## ordered SnSe0.2S0.8 (space group C2/m, #12)
HSE06 + spin-orbit coupling results
thermoelectric power of the undoped crystal at 300 K: -44 μV/K
thermoelectric power of the undoped crystal at 600 K: -26 μV/K
thermoelectric power of the undoped crystal at 900 K: -14 μV/K